Ca2PdAuAl2Ge2 (space group Pm, no. 6) by r²SCAN-L (remark: doubtful: it includes the strain energy of another functional's geometry) → mixing enthalpy with respect to R3m CaPdAlGe and R3m CaAuAlGe -6.561 meV atom⁻¹